DFT results

MgAg2Ga [P4/mmm] by DFT-r2SCAN -> DOS at the Fermi level 0.28 per eV per atom